Simulation summary

Crystal  Symmetry  Method  Remark  Hole mass (harmonic mean over directions) [m_e]
CsKMnCl4Br2  I-4m2, #119  DFT-PBEsol  doubtful  1.257
SrGe2I6  C2/m, #12  r²SCAN+rVV10  doubtful  1.137